Compound  Functional  Nearest-neighbor Ir distance at the saddle point of the minimum-barrier hop [Å]  z_TS − z_top(clean) for the lowest-barrier hop [Å]  Bader charge at the transition state of the lowest-barrier hop [e]  Size of the adatom's Hirshfeld spin moment at the activated state of the easiest hop [Bohr magnetons]
one adsorbed Au atom on a (111)-oriented Ir substrate compressed by 1.5% along both in-plane directions  r²SCAN+rVV10  2.61  2.23  -0.06  0.00